Simulation summary

Q: What does transition-state theory on RPBE//r2SCAN+rVV10 give for the reaction O-As(NMe2)2* + H2O → O-As(NMe2)(OH)* + HNMe2 (co-reactant's ligand exchange; following O-H* + As(NMe2)3 → O-As(NMe2)2* + HNMe2; the grafted As is bonded to one O of the surface) on α-cristobalite SiO2(101) with 4.9 single silanols per nm² (1.63 nm² cell) (remark: r2SCAN+rVV10 missed its lab check on barriers)?
A: The common logarithm of the reaction rate in s⁻¹ per open site under 1 Torr of reactant gas at 100 °C is -11.9, the common logarithm of the reaction rate in s⁻¹ per open site under 1 Torr of reactant gas at 200 °C is -9.0, the common logarithm of the reaction rate in s⁻¹ per open site under 1 Torr of reactant gas at 300 °C is -7.1, the common logarithm of the reaction rate in s⁻¹ per open site under 1 Torr of reactant gas at 400 °C is -5.7, the log10 of the first-order rate constant in s⁻¹ for barrier crossing from the adsorbed state at 100 °C is -5.2 and the log10 of the first-order rate constant in s⁻¹ for barrier crossing from the adsorbed state at 200 °C is -1.5.

Task: estimate the transition-state theory on HSE06-D3(BJ)//r2SCAN+rVV10 with a CCSD(T) cluster correction result for the etch step (*Ge)2(*GeI)GeI + H2O(g) → (*Ge)2(*GeI)Ge(OH) + HI(g) (H2O replacing I) on Ge(100)-(2×1), with one I on each dimer atom (1.28 nm² cell) (remark: r2SCAN+rVV10 missed its lab check on barriers).
Answer: log10 of the elementary-step rate per free surface site in s⁻¹ from the gas at p = 1 Torr and T = 25 °C -17.3, log10 of the elementary-step rate per free surface site in s⁻¹ from the gas at p = 1 Torr and T = 250 °C -9.2, log10 of the elementary-step rate per free surface site in s⁻¹ from the gas at p = 1 Torr and T = 600 °C -4.8, base-10 logarithm of the first-order rate constant in s⁻¹ for reaction of the adsorbed reactant at 25 °C -10.5 and base-10 logarithm of the first-order rate constant in s⁻¹ for reaction of the adsorbed reactant at 250 °C -1.0

Q: What does transition-state theory on rev-vdW-DF2//r2SCAN+rVV10 give for the reaction N-H* + SiH2Me2 → N-SiHMe2* + H2 (first ligand exchange) on β-Si3N4(0001) with NH2 at 6.0 × 10¹⁴ cm⁻² and NH at 6.0 × 10¹⁴ cm⁻² (1.50 nm² cell) (remark: r2SCAN+rVV10 missed its lab check on barriers)?
A: The common logarithm of the reaction rate in s⁻¹ per open site under 1 Torr of reactant gas at 100 °C is -14.3, the common logarithm of the reaction rate in s⁻¹ per open site under 1 Torr of reactant gas at 200 °C is -11.1, the common logarithm of the reaction rate in s⁻¹ per open site under 1 Torr of reactant gas at 300 °C is -9.0, the common logarithm of the reaction rate in s⁻¹ per open site under 1 Torr of reactant gas at 400 °C is -7.5, the log10 of the first-order rate constant in s⁻¹ for barrier crossing from the adsorbed state at 100 °C is -6.6 and the log10 of the first-order rate constant in s⁻¹ for barrier crossing from the adsorbed state at 200 °C is -2.7.

Q: What does transition-state theory on HSE06-D3(BJ)//r2SCAN+rVV10 give for the etch step H2O2(g) → H2O (near the surface, with no covalent bond to it) + O (on a further Si and a further Si), with the surface's Si-Si parted (the first reaction of H2O2 near the Si-Si dimer bond of (*Si)2(*SiH)SiH; biaxially strained by -2%) on Si(100)-(2×1):H with one H per dimer atom (1.14 nm² cell) (remark: r2SCAN+rVV10 missed its lab check on barriers; another bond may react more easily)?
A: The log10 of the elementary-step rate per free surface site in s⁻¹ from the gas at p = 1 Torr and T = 25 °C is -14.1, the log10 of the elementary-step rate per free surface site in s⁻¹ from the gas at p = 1 Torr and T = 250 °C is -7.1, the log10 of the elementary-step rate per free surface site in s⁻¹ from the gas at p = 1 Torr and T = 600 °C is -3.2, the base-10 logarithm of the first-order rate constant in s⁻¹ for reaction of the adsorbed reactant at 25 °C is -7.4 and the base-10 logarithm of the first-order rate constant in s⁻¹ for reaction of the adsorbed reactant at 250 °C is 0.6.

Task: estimate the transition-state theory on RPBE//r2SCAN+rVV10 result for the etch step (*C)3Si• + CH3F(g) → (*C)3SiF + CH3(g) (the dangling bond taking F from CH3F) on 4H-SiC(0001) with a monolayer of H (one on each outermost Si atom) (0.98 nm² cell) (remark: r2SCAN+rVV10 missed its lab check on barriers; a barrierless path may exist; on the hexagonally stacked one of this polytype's two terraces; semilocal DFT tends to lower or remove radicals' barriers).
Answer: log10 of the elementary-step rate per free surface site in s⁻¹ from the gas at p = 1 Torr and T = 25 °C -8.2, log10 of the elementary-step rate per free surface site in s⁻¹ from the gas at p = 1 Torr and T = 250 °C -3.0 and log10 of the elementary-step rate per free surface site in s⁻¹ from the gas at p = 1 Torr and T = 600 °C 0.0